According to PBEsol, Al3P2As in C222 (ε_biax = +0.8% in the (001) plane) has a largest Al–ligand distance in the first coordination shell of 2.446 Å and a strain perpendicular to the (001) plane of -0.831 %. According to PET-MAD-S 1.6 (machine-learned potential), Zn7S4Se3 in R3m (14% unlike-species pairs, R3m ordering) has an energy per atom referenced to the R3m-ordered phase with 29% unlike pairs of -0.631 meV atom⁻¹. According to PBEsol+D4, CaO (+3% equibiaxial strain in (001), other strain components zero) has a low-frequency dielectric constant of 19.7. As measured, unstrained CaO (Fm-3m) has a static permittivity of 11.8 (283 K, at 2 MHz). According to LDA, MoZrLiNaO6 in R3 has a calculated smallest valence-to-conduction band gap at the same k-point of 2.421 eV. According to r2SCAN, ZrNbCN in R3m has a N(E) within ~0.2 eV of EF of 0.326 states/eV per atom and an average Fermi velocity of 6.725 10⁵ m/s. According to r2SCAN, a nanosheet of ordered GaTe0.5Se0.5 (remark: doubtful) has a VBM depth below vacuum of 5.39 eV. At the PBEsol level, a sheet of GeSc2Te4 shows an E_vac − EF of 4.89 eV. According to optB88-vdW, NiPtCoFe in Pmmm (remark: doubtful: it includes the strain energy of another functional's geometry) has a ΔEf of -0.12 eV per atom. According to PBEsol, TaVO4 in I4_1md (ε_biax = +2% in the (001) plane) has a strain perpendicular to the (001) plane of -1.546 %. According to LDA, SnCa3Se4 in Pmmm has a hole conductivity effective mass (directional harmonic mean) of 0.232 m_e. At the PET-OMat-S (machine-learned potential) level, Ga5BAs6 in P3m1 shows a ΔEf of -0.17 eV per atom. At the PET-OMat-S (machine-learned potential) level, MoFeCuZn in P4mm shows a c44 of 104.3 GPa, a Poisson's ratio from the Hill-averaged bulk and shear moduli of 0.334, a polycrystalline longitudinal sound velocity of 5.171 km/s, a polycrystalline shear wave velocity of 2.584 km/s and an elastic Debye temperature θD of 363.9 K. According to PBE, GaAlYLaO6 in R3 has a unit cell dimension a of 5.457 Å, a lattice parameter c of 13.22 Å, a mass per unit volume of 6.143 g/cm^3, a mean NN distance of 2.011 Å, a minimum first-shell coordination distance d_min of La of 2.385 Å and a largest La–ligand distance in the first coordination shell of 2.385 Å. At the PBE+D3(BJ) level, ordered MoS0.25Se1.75 in P3m1 shows a calculated Eg of 0.59 eV. At the SCAN level, cubic ZrSrO3 (at 5 GPa, starting from the Pm-3m structure) shows a calculated Eg of 4.06 eV. At the SCAN level, wurtzite AlP in P63mc shows a c33 of 189.5 GPa and a c44 of 40.97 GPa.